Ta4TiC5 (Immm) / MACE-MPA-0 (machine-learned potential) / lowest optical phonon at the zone centre (negative if imaginary) 96.87 cm⁻¹
Cu3AsS4 (I-42m) / HLE17 / density of states within about 0.4 eV of the Fermi level 0.192 states/eV per atom
K2Li2PbO4 (C2/m), F_i^× center, 27-atom supercell, elemental reference states / LDA (remark: doubtful: it includes the strain energy of another functional's geometry) / formation energy -1.0 eV
CsNaHgF6 (11-20) (P312), 5.9 Å slab / r2SCAN / ionization potential 7.9 eV
HfTa3V4C8 (Pm), Mo_V center (site 2 of 4), substitution level 1/8 / r2SCAN / substitution energy 1.1 eV
Ti3VMo4Pd4 (I4mm) / HSE06 / formation energy -0.4 eV per atom
CoPt2Cu4 (Immm), (100) surface, 4.0 Å film / r2SCAN / surface energy 2.0 J/m²
Sc7Ga5Ge6O30 (P1) / r2SCAN / density 4.551 g/cm³ / mean distance to the nearest neighbour 1.844 Å / lattice constant a 7.413 Å / lattice constant b 7.428 Å / lattice constant c 10.49 Å / mean distance from Sc to its 6 nearest neighbours 2.101 Å
TiIr, slab cut parallel to the (010) plane, ~8 Å thick ({110} of the parent tetragonal lattice), outermost Ir replaced by Ni / MS-PBEl / work function 4.0 eV
ordered Rb0.5K1.5AuSb (Pm), Va_Sb^× center (10-fold site), 32-atom supercell, elemental reference states / HSE06 (remark: doubtful: it includes the strain energy of another functional's geometry) / formation energy 3.0 eV
FrCuF3 (100) (I4/mcm), 9.9 Å slab / PBEsol (remark: doubtful) / work function 5.8 eV
VPd (P4/mmm), (110) surface, 3.8 Å film / r2SCAN / density of states within about 0.2 eV of the Fermi level 1.301 states/eV per atom
ScRhPt2 (P4/mmm) / WC / density of states within about 0.4 eV of the Fermi level 0.811 states/eV per atom
Mn4Al3 (101) (I4/mmm), 8.4 Å slab / PBEsol / work function 4.2 eV
CdHfF6 (001) (Fm-3m), 4.2 Å slab / HISS+SOC / electron affinity 4.0 eV
monoclinic Cu2SiS3 (010) (Cc), 16.6 Å slab / LDA / ionization potential 5.5 eV
TiV6Mn2 (C2/m) / r2SCAN+rVV10 / density of states within about 0.2 eV of the Fermi level 0.942 states/eV per atom
MgAg3Ga3 (R-3) / r2SCAN / lattice constant a 7.704 Å / lattice constant c 15.62 Å
ScSbSe3 (P21/m) / r2SCAN+D3(BJ) / mean electron effective mass 0.70 electron masses
Gd2Ni12As7 (P-6), Sc substituting for Gd (18-fold site), 1 in 4 / PBEsol / lattice constant a 9.224 Å / lattice constant c 3.777 Å / mean distance from the doped site to its 18 nearest neighbours 3.045 Å / change in volume per atom -0.907 %
Ba2ZnSi3 (Fmmm), neutral Ba vacancy (next to 8 Si and 4 Zn), 24-atom cell / HSE06 / density of states within about 0.4 eV of the Fermi level 0.253 states/eV per atom
FePt2Ni (100) (I-4m2), 9.3 Å slab / HISS / density of states within about 0.2 eV of the Fermi level 0.281 states/eV per atom / spin polarisation near the Fermi level -12.46 % / largest spin moment on one atom 3.655 μB
ordered Cu2ZnSnTe0.5S2.5Se (P1), pair in the close arrangement / HISS (remark: doubtful: it includes the strain energy of another functional's geometry) / interaction energy of the pair (negative for attraction) 0.061 eV
NbCo4Pt (F-43m), Pt_Co^× center, 24-atom supercell / r2SCAN / density of states within about 0.4 eV of the Fermi level 0.946 states/eV per atom / spin polarisation near the Fermi level -57.97 % / net spin moment of the cell 24.11 μB / largest spin moment on one atom 1.853 μB